r²SCAN+rVV10 run on clean (0001) surface of cobalt, reaction [C2H3O2]* + Hf(NMe2)4 → NMe2* + [C2H3O2]Hf(NMe2)3* (Hf(NMe2)4 = tetrakis(dimethylamido)hafnium) at a full inhibitor layer of acetic acid (bound by AcOH → C2H3O2* + ½ H2; 6.8 per nm²), 1.47 nm² periodic slab model (remark: not checked against measurements; from a constrained structure, not a true saddle) finished: ETS relative to the separated reactants = 2.38 eV, activation barrier relative to the adsorbed state = 2.85 eV
optB88-vdW//r²SCAN+rVV10 run on amorphous SiO₂ with 4.1 OH per 100 Å² of surface, reaction Mo(CO)6 → Mo(CO)5* + CO at a full inhibitor layer of trimethoxy(propyl)silane (bound by Si(nPr)(OMe)3 + H* → SiC5H13O2* + CH4O; 2.8 per nm²), 1.45 nm² periodic slab model (remark: not checked against measurements; from a constrained structure, not a true saddle; one patch of a glass that a learned potential made; the slab has a lower form) finished: ETS relative to the separated reactants = 3.17 eV, activation barrier relative to the adsorbed state = 3.82 eV, ΔETS, inhibited minus uninhibited surface, each at its best site = 3.03 eV
HSE06 + a hydrogenic model with r²SCAN's band mass run on rhombohedral Sb2Te3 in R-3m, Zn on Sb's site (remark: an unsure finite-size correction; spin-orbit coupling matters here, and is left out; this method missed its lab check) finished: acceptor level (−/0) above Ev = 0.00 eV, acceptor level (−/0) below Ec = 0.43 eV
LAK on r²SCAN geometries run on amorphous InGaZnO4 of low density (5.53 g/cm³), O atom (bonded to 1 In, 1 Ga and 2 Zn; 2.95 Å from the defect) at an O vacancy holding two H (charge +2; as one H on metal and a hydroxyl; the missing O was bonded to 4 In; nearest metals In at 2.3 Å, In at 2.3 Å, In at 2.3 Å, In at 2.6 Å and Ga at 3.6 Å) (remark: such values missed their lab check; a learned potential made the glass) finished: nuclear quadrupole coupling constant C_Q of ¹⁷O = 3.65 MHz
r²SCAN+rVV10 run on bare TiN(100) surface, reaction Ru(PhEt)(Et-chd) → Ru(PhEt)* + Et-chd* (Ru(PhEt)(Et-chd) = (1-ethyl-1,4-cyclohexadiene)(ethylbenzene)ruthenium) at a full inhibitor layer of trimethoxy(propyl)silane (bound by Si(nPr)(OMe)3 → SiC5H13O2* + CH3O*; 1.7 per nm²), less one molecule per cell,, 1.78 nm² periodic slab model (remark: not checked against measurements; from a constrained structure, not a true saddle; the top may be a constrained point on the way into the layer) finished: ETS relative to the separated reactants = 0.00 eV, ΔETS, inhibited minus uninhibited surface, each at its best site = -0.11 eV
PBE0-D3(BJ)//ωB97X-D3(BJ) run on WFCl₄⁺ + Cl + 2e⁻ channel in electron ionization of gaseous WFCl₅ (remark: not checked against measurements) finished: thermochemical threshold Eth(0 K) = 10.87 eV
LAK on r²SCAN geometries run on non-crystalline Ga-Zn oxide of metal composition Ga:Zn = 1:2, Ga atom (neighbours O at 1.86, 1.86, 1.87 and 1.89 Å; nearest metal Zn at 3.01 Å; 2.33 Å from the defect) at an O vacancy (charge +1; the missing O was bonded to 2 Ga and 1 Zn; nearest metals Zn at 1.8 Å, Ga at 1.9 Å, Ga at 2.3 Å, Zn at 2.8 Å and Ga at 3.4 Å) (remark: not checked against measurements; a learned potential made the glass; it may ionize in a larger cell; the isotropic part lacks core polarization; this form is never the stable one in HSE06) finished: isotropic hyperfine parameter for ⁶⁹Ga = 56.5 MHz, ⁶⁹Ga principal HFCC (smallest in magnitude) = 54.9 MHz, intermediate-magnitude principal component of the gallium-69 hyperfine interaction = 55.4 MHz, principal ⁶⁹Ga hyperfine coupling constant of largest magnitude = 59.1 MHz
ωB97X-D3(BJ) run on gaseous SnH2(NCMe)⁺, doublet, cation of: (acetonitrile)dihydridotin finished: Hirshfeld charge of the tin atom = 0.65 e, q_Hirshfeld of each terminal H on the central Sn = -0.02 e, Hirshfeld charge on the acetonitrile ligand = 0.39 e, Hirshfeld atomic spin population of tin = 0.76, Hirshfeld atomic spin population of each lone hydrogen atom on the central tin = 0.1, Hirshfeld spin population on the acetonitrile ligand = 0.04